Calculated properties

monoclinic HfO₂, C-for-O substitution (C_O), charge +3, spin 1/2, on the O site with 3 Hf at a mean 2.08 Å, about C1 symmetry, nucleus: Hf with 6 O at 2.06 to 2.19 Å and 1 C at 2.31 Å, 2.31 Å from the atom with the most spin by DFT-HSE06 (remark: the isotropic part lacks core polarization) → principal ¹⁷⁷Hf hyperfine value (smallest in size) 4.34 MHz, principal ¹⁷⁷Hf hyperfine value (middle in size) 9.69 MHz, principal ¹⁷⁷Hf hyperfine value (largest in size) 40.3 MHz